{"compound": "NaAg4Cl5", "space_group": "I4/mmm", "system": "(100) surface, 3.9 Å film", "method": "DFT (r2SCAN)", "IP [eV]": 6.2}
{"compound": "tetragonal LaFeSi3", "space_group": "I4mm, no. 107", "system": "(100) surface plane, 4.1 Å thick film", "method": "HISS", "calculated energy gap [eV]": 0.0}
{"compound": "Ti2In5", "space_group": "P4/mbm", "system": "Mn substituting for Ti, 1 in 8", "method": "PET-OMat-S (machine-learned potential)", "substitutional energy [eV]": 1.0}
{"compound": "monoclinic potassium dithiomolybdate", "space_group": "C2/c, no. 15", "system": "Sb substituting for S, sublattice concentration 1/8", "method": "SOGGA", "remark": "doubtful: the moment doesn't fit the electron count, so bands are partly filled on this k-mesh", "net magnetic moment of the simulation cell (spin only) [μ_B]": 0.500, "largest single-site spin moment (m_max) [μ_B]": 0.103}
{"compound": "tetragonal Cd2Hg2ZnSe5", "space_group": "I-4m2, no. 119", "method": "PET-MAD-S 1.6 (machine-learned potential)", "E_f [eV per atom]": -0.6}
{"compound": "tetragonal Mn2IrPtSn2", "space_group": "P-4m2, no. 115", "method": "TM", "cell volume per atom [A^3/atom]": 19}
{"compound": "tetragonal Ca2ScPd4Ge3", "space_group": "P-4m2, no. 115", "system": "Sb substituting for Ge (8-fold site), doped with 6.67% antimony", "method": "DFT (r2SCAN)", "average distance from the dopant site to its 8 nearest neighbors [angstrom]": 2.904, "relative change in volume per atom [%]": 0.923}
{"compound": "A15 Nb3Si", "space_group": "Pm-3n, no. 223", "method": "DFT-PBEsol", "DOS near E_F (about ±0.4 eV) [states/eV per atom]": 1.075}
{"compound": "Zr2FeIn", "system": "film with its surfaces parallel to the (110) planes, ~9 Å thick, indexed on the ordered crystal's axes, outermost In replaced by Al", "method": "DFT-PBEsol", "WF [eV]": 4.0}
{"compound": "BaCoSi2", "system": "film with its surfaces parallel to the (100) planes, ~10 Å thick, indexed on the ordered crystal's axes, outermost Ba replaced by La", "method": "AM05", "DOS near E_F (about ±0.2 eV) [states/eV per atom]": 0.825}
{"compound": "nickel orthosilicate spinel", "system": "C substituting for Si, sublattice concentration 1/4", "method": "optPBE-vdW", "net magnetic moment of the simulation cell (spin only) [μ_B]": 16, "largest single-site spin moment (m_max) [μ_B]": 1.558}
{"compound": "Cu2Al", "space_group": "P-3m1", "system": "(10-10) surface, 10.7 Å film", "method": "MS-B86bl", "DOS near E_F (about ±0.2 eV) [states/eV per atom]": 0.328}
{"compound": "Ca2PbBr6", "system": "S substituting for Br (next to 1 Ca and 2 Pb) in a sheet, 1 in 18", "method": "r2SCAN+rVV10", "calculated largest spacing between adjacent energy levels near the Fermi level [eV]": 3.276, "calculated occupied-unoccupied gap [eV]": 0.253}
{"compound": "tetragonal YAuBi2", "space_group": "P4/mmm, no. 123", "system": "neutral vacancy on the Au sublattice, 32-atom cell, μ_i = μ_i(pure element)", "method": "DFT-PBEsol", "formation energy E_f [eV]": 0.6}
{"compound": "Sr2PtPd3", "space_group": "R-3m", "system": "neutral H interstitial, 24-atom cell", "method": "rev-vdW-DF2", "DOS near E_F (about ±0.4 eV) [states/eV per atom]": 0.500}
{"compound": "tetragonal CrRh2", "space_group": "I41/amd, no. 141", "system": "(001) surface plane, 22.6 Å thick film", "method": "DFT (r2SCAN)", "remark": "doubtful", "WF [eV]": 4.8}